Crystal  Space group  Method  Result
Li3USn2S6  C2/m  r2SCAN  mh* (6° from a) 0.35 m0; mh* (∥ b) 0.78 m0; effective mass of holes at 6° to the ab-plane normal 3.1 m0
Y2ScZn  Imm2  r2SCAN  Zn NQCC (absolute value) 2.03 MHz; highest ν_NQR(Zn) 0.600 MHz
Y2In3Ge3  Pmmm  r2SCAN  absorption cross section per unit volume of a small sphere in water from 400 to 700 nm 12 μm²/μm³; absorption cross section per unit volume of a small sphere in water from 700 to 1350 nm 3.1 μm²/μm³
Pd5Pt6Au  Immm  r2SCAN  electronic density of states at the Fermi level N(EF) 1.58 per eV per atom